Computed values

* clean TiN(100), reaction [C6H6N]* + NiCp2 → C5H5* + [C6H6N]Ni(C5H5) (NiCp2 = bis(cyclopentadienyl)nickel) at a full inhibitor layer of aniline (bound by aniline → C6H6N* + ½ H2; 4.5 per nm²), 1.78 nm² cell, gas at 10 Pa: transition-state theory on rev-vdW-DF2//r2SCAN+rVV10 (remark: not checked against measurements; a structure isn't fully relaxed; from a constrained structure, not a true saddle; its electronic state is in doubt; with estimated vibrations) Arrhenius E_a of the reaction from the adsorbed state at 250 °C 4.62 eV, log10(k/s⁻¹) from the adsorbed state at 250 °C -31.5
* non-crystalline SiO₂ with 4.1 surface OH groups per square nanometer, reaction Mo(MeCp)(CO)2(NO) → Mo(MeCp)(CO)(NO)* + CO (Mo(MeCp)(CO)2(NO) = dicarbonyl(methylcyclopentadienyl)(nitrosyl)molybdenum) at a full inhibitor layer of acetic acid (bound by AcOH + OH* → C2H3O2* + H2O; 3.4 per nm²), 1.45 nm² cell, gas at 10 Pa: transition-state theory on optB88-vdW//r2SCAN+rVV10 (remark: not checked against measurements; an unconfirmed saddle; one patch of a glass that a learned potential made; the slab has a lower form; with estimated vibrations) log10(k/s⁻¹) from the adsorbed state at 250 °C -6.4
* non-crystalline HfO₂ with 6.7 surface OH groups per square nanometer, reaction [C6H5FN]* + HfCl4 → Cl* + [C6H5FN]HfCl3 at a full inhibitor layer of FC6H4NH2 (bound by FC6H4NH2 + OH* → C6H5NF* + H2O; 3.3 per nm²), 1.19 nm² cell: r2SCAN+rVV10 (remark: not checked against measurements; one patch of a glass that a learned potential made) reaction energy from the separated reactants to the separated products 0.04 eV
* clean W(110) surface, reaction TaCl5 → TaCl4* + Cl* at a full inhibitor layer of butanethiol (bound by BuSH → C4H9S* + ½ H2; 6.1 per nm²), 1.48 nm² cell, gas at 10 Pa: transition-state theory on r2SCAN+rVV10 (remark: not checked against measurements; a higher saddle may lie on the way; an unconfirmed saddle; the inhibitors move aside, over an unknown barrier; with estimated vibrations) log10 of the prefactor of the reaction from the adsorbed state in s⁻¹ at 400 °C 12.1, log10(k/s⁻¹) from the adsorbed state at 400 °C -9.4
* bare Cu(111), reaction [C8H17O3P]H* + RuO4 → [C8H17O3P]RuO3(OH)* at a full inhibitor layer of octylphosphonic acid (bound by OctPO3H2 → PC8H18O3* + ½ H2; 5.4 per nm²), less one molecule per cell,, 1.48 nm² cell: r2SCAN+rVV10 (remark: not checked against measurements; the reference layer relaxed to a lower form; the top may be a constrained point on the way into the layer) transition-state energy referenced to the reactants at infinite separation -0.30 eV
* amorphous Si₃N₄ film surface with NH₂ and NH site densities of 4.3 and 4.3 nm⁻², respectively, bis(cyclopentadienyl)dihydridomolybdenum adsorbed on a full inhibitor layer of acetic acid (bound by AcOH + NH2* → C2H3O2* + NH3; 4.3 per nm²), less one molecule per cell,, 1.16 nm² cell: r2SCAN+rVV10 (remark: not checked against measurements; one patch of a glass that a learned potential made; the slab has a lower form) E_ads of the molecule (negative = bound) -0.87 eV
* wurtzite CoO(0001) with 5.7 bridging OH per nm² (a model of native cobalt oxide), reaction C2H5O* + H2O → EtOH + OH* at a full inhibitor layer of ethanol (bound by EtOH + OH* → C2H5O* + H2O; 5.7 per nm²), 1.40 nm² cell, gas at 10 Pa: transition-state theory on optB88-vdW//r2SCAN+rVV10 (remark: r2SCAN+rVV10 missed its lab check on layers' densities and losses; includes a rearrangement of the surface; the reference surface relaxed to a lower form; this method nearly closes the oxide's gap) Arrhenius E_a of the reaction from the adsorbed state at 250 °C 0.58 eV, log10(k/s⁻¹) from the adsorbed state at 250 °C 7.8
* clean Ru(0001) surface, H2O adsorbed on a full inhibitor layer of N,N-dimethylaniline (bound by PhNMe2 → C8H10N* + ½ H2; 1.9 per nm²), 1.57 nm² cell, gas at 10 Pa: transition-state theory on optB88-vdW//r2SCAN+rVV10 (remark: r2SCAN+rVV10 missed its lab check on layers' densities and losses) log10 of the equilibrium fractional coverage by the intact molecule at 250 °C, ignoring reactions -6.6
* clean Mo(110) surface, reaction Mo(CO)6 → Mo(CO)5* + CO* at a full inhibitor layer of butanethiol (bound by BuSH → C4H9S* + ½ H2; 5.9 per nm²), less one molecule per cell,, 1.54 nm² cell, gas at 10 Pa: transition-state theory on optB88-vdW//r2SCAN+rVV10 (remark: not checked against measurements; from a constrained structure, not a true saddle; the inhibitors move aside, over an unknown barrier; the top may be a constrained point on the way into the layer; the top of the way in, as none of the reaction's own was located; with estimated vibrations) Arrhenius E_a of the reaction from the adsorbed state at 250 °C 1.53 eV, log10(k/s⁻¹) from the adsorbed state at 250 °C -2.7, common logarithm of the rate coefficient for the reverse process (per second) at 250 °C -8.5, log10 of the probability of reaction per gas-surface collision at 250 °C -15.5